{"formula": "InGaZnO4 quenched into the amorphous state at 270 K ps⁻¹", "case": "In atom (neighbours O at 2.04, 2.07, 2.10, 2.19 and 2.45 Å; nearest metal Zn at 2.87 Å; 6.17 Å from the defect) at an O vacancy holding one H (charge 0; as H on metal; the missing O was bonded to 2 In and 1 Zn; nearest metals In at 2.0 Å, Zn at 2.1 Å, In at 2.6 Å, Ga at 3.2 Å and Ga at 3.3 Å)", "xc": "r2SCAN meta-GGA", "remark": "a learned potential made the glass; it may ionize in a larger cell; this form is never the stable one in HSE06", "site-projected s spin magnetisation (PAW sphere) [electrons]": 0.007, "p-electron spin moment of the atom within its PAW sphere [electrons]": 0.002, "spin-up minus spin-down d occupation in the atom's PAW sphere [electrons]": 0.000}
{"formula": "tetragonal IrO2", "sg": "P42/mnm, tetragonal", "case": "gallium on the oxygen site", "xc": "optB86b-vdW on r2SCAN geometries", "remark": "not checked against measurements", "heat of solution of gallium (references: bulk Ga, O2) [eV]": 4.41}
{"formula": "GaN", "case": "platinum on the gallium site, net charge -1, S = 1 spin state, roughly trigonal (C_3v)", "xc": "r2SCAN on HSE06 geometries", "summed spin population Σρ(Ga) [electrons]": 0.09, "summed spin population Σρ(N) [electrons]": 0.80, "summed spin population Σρ(Pt) [electrons]": 1.11}
{"formula": "an extra Ru atom in hydrogenated amorphous silicon carbonitride (SiCN:H) with 21% H", "case": "mean over cells' lowest sites", "xc": "HSE06 on r2SCAN geometries", "remark": "not checked against measurements; the glass is a bond-switching model; charge or spin leaves the guest in some cells; an electronic state is unsure; the guest binds to a flaw of the glass in some cells", "transition level ε(0/+) measured from the VBM [eV]": 0.85}
{"formula": "CF2 on the hydroxylated MgO(111) surface (bridging OH, 13.1 per nm²)", "case": "coverage 1.09 per nm², reacted: split into CHOF (with OH from the surface, unbound) and F (on Mg), 1 C-F bond opened", "xc": "ωB97M-V//r2SCAN+rVV10", "remark": "not checked against measurements; other products may be lower", "reactive adsorption energy from the gas (negative if exothermic) [eV]": -2.33}
{"formula": "dried amorphous SiO2, with strained, exposed Si and 1.4 free OH per nm²", "case": "reaction O-H* + InMe3 → O-InMe2* + CH4 (first ligand exchange), 1.45 nm² supercell", "xc": "rev-vdW-DF2//r2SCAN+rVV10", "remark": "r2SCAN+rVV10 missed its lab check on barriers; one patch of a glass that a learned potential made", "energy of the activated complex with the isolated reactants taken as zero [eV]": -0.31, "reverse barrier from the adsorbed products [eV]": 1.44}
{"formula": "a Si dangling bond (backed by three N) with added O near the interface of Si3N4 on the polar faces of Al0.25Ga0.75N", "case": "1.0 Å into the amorphous Si3N4 from interface 2, the N face, (000-1), of Al0.25Ga0.75N against Si3N4", "xc": "TASK", "remark": "one site in one model; a lower structure may be missing; the passivant also bonds to other atoms; its rebonding leaves an atom further out short of a bond; the same calculation in HSE06 missed its lab check", "(+1/-1) charge transition level above the VBM of Al0.25Ga0.75N [eV]": 1.40}
{"formula": "wurtzite AlN with Si on 6.25% of the cation sites and compensating vacancies on 2.08% of the cation sites", "case": "(0001) film at -1% biaxial strain, one quasi-random Al44Si3N48 cell, uniform polarization reversal through the layered hexagonal structure", "xc": "DFT-LDA", "remark": "the same calculation in r2SCAN+rVV10 missed its lab check; real films switch at far lower fields", "intrinsic Ec from the steepest slope of the path (forward) [MV/cm]": 39.3, "Ec,int from the path's maximum slope, backward direction [MV/cm]": 39.4}